Computed values

compound; case; theory; nuclear quadrupole coupling constant (NQCC) of gallium-69 [MHz]; N↑ − N↓ in the atom's Voronoi cell [electrons]
GaN; Zn–Cd complex (ZnGa–CdGa), charge 0, spin 1, about C1 symmetry, nucleus: Ga with 4 N at 1.94 to 1.95 Å, 4.77 Å from the atom with the most spin; DD-PBE0 on HSE06 geometries; 10.1; -0.005